DFT results

Fm-3m CeO2(110) on Pnma GeSe(001)
functional: r2SCAN+rVV10 with HSE06 band edges
valence band discontinuity ΔEv (positive if higher in the film): -1.45 eV
conduction band discontinuity ΔEc (positive if higher in the film): 0.695 eV

triclinic Bi4O7(010) on top of cubic Si(111)
functional: r2SCAN+rVV10 with HSE06 band edges
valence band discontinuity ΔEv (positive if higher in the film): -0.597 eV
conduction band discontinuity ΔEc (positive if higher in the film): 0.378 eV

rhombohedral SrCN2(01-12) on top of monoclinic Ga2O3(100)
functional: r2SCAN+rVV10 with HSE06 band edges
valence band discontinuity ΔEv (positive if higher in the film): 1.35 eV
conduction band discontinuity ΔEc (positive if higher in the film): 1.59 eV

orthorhombic TlAgTe(001) on top of cubic GaN(110)
functional: r2SCAN+rVV10 with HSE06 band edges
valence band discontinuity ΔEv (positive if higher in the film): 1.84 eV
conduction band discontinuity ΔEc (positive if higher in the film): -0.282 eV

perovskite GdGaO3(110) on top of orthorhombic AlGaN2(010) [wurtzite (10-10)]
functional: r2SCAN+rVV10 with HSE06 band edges
remark: 4f levels left out
valence band discontinuity ΔEv (positive if higher in the film): -1.15 eV
conduction band discontinuity ΔEc (positive if higher in the film): 0.284 eV

cubic Ca3BiN(110) on top of cubic Bi4Si3O12(110)
functional: r2SCAN+rVV10 with HSE06 band edges
valence band discontinuity ΔEv (positive if higher in the film): 3.53 eV
conduction band discontinuity ΔEc (positive if higher in the film): -0.597 eV

rhombohedral TlBiTe2(0001) on top of rhombohedral CaGa2As2(10-14)
functional: r2SCAN+rVV10 with HSE06 band edges
valence band discontinuity ΔEv (positive if higher in the film): -1.29 eV
conduction band discontinuity ΔEc (positive if higher in the film): -1.49 eV

cubic CaSe(100) on top of cubic CdSe(110)
functional: r2SCAN+rVV10 with HSE06 band edges
valence band discontinuity ΔEv (positive if higher in the film): -0.268 eV
conduction band discontinuity ΔEc (positive if higher in the film): 1.19 eV

tetragonal Ba3In2O6(001) on top of rhombohedral Sb2Te2Se(0001)
functional: r2SCAN+rVV10 with HSE06 band edges
valence band discontinuity ΔEv (positive if higher in the film): -1.06 eV
conduction band discontinuity ΔEc (positive if higher in the film): 0.854 eV

cubic Ca3SnO(100) on top of cubic SrTe(100)
functional: r2SCAN+rVV10 with HSE06 band edges
valence band discontinuity ΔEv (positive if higher in the film): 3.01 eV
conduction band discontinuity ΔEc (positive if higher in the film): 1.06 eV

trigonal SrMg2As2(0001) on top of cubic ZnSe(111)A, lattice match 2
functional: r2SCAN+rVV10 with HSE06 band edges
valence band discontinuity ΔEv (positive if higher in the film): 0.282 eV
conduction band discontinuity ΔEc (positive if higher in the film): -0.202 eV

SiO2(001) [P4_12_12] on top of λ-NdBO3(101)
functional: r2SCAN+rVV10 with HSE06 band edges
remark: 4f levels left out
valence band discontinuity ΔEv (positive if higher in the film): -0.234 eV
conduction band discontinuity ΔEc (positive if higher in the film): 0.899 eV

Pm-3m Ca3SnO(100) on P21/c Ag2SiS3(001)
functional: r2SCAN+rVV10 with HSE06 band edges
valence band discontinuity ΔEv (positive if higher in the film): 3.31 eV
conduction band discontinuity ΔEc (positive if higher in the film): 1.04 eV

tetragonal Rb2HgO2(001) on top of hexagonal MoSe2(0001)
functional: r2SCAN+rVV10 with HSE06 band edges
valence band discontinuity ΔEv (positive if higher in the film): 0.382 eV
conduction band discontinuity ΔEc (positive if higher in the film): 2.37 eV

P-6m2 GaSe(0001) on R-3m MgAl2Se4(0001)
functional: r2SCAN+rVV10 with HSE06 band edges
valence band discontinuity ΔEv (positive if higher in the film): -0.0679 eV
conduction band discontinuity ΔEc (positive if higher in the film): -0.246 eV

cubic SrO(100) on top of trigonal La2O3(01-11)
functional: r2SCAN+rVV10 with HSE06 band edges
valence band discontinuity ΔEv (positive if higher in the film): 0.280 eV
conduction band discontinuity ΔEc (positive if higher in the film): -0.219 eV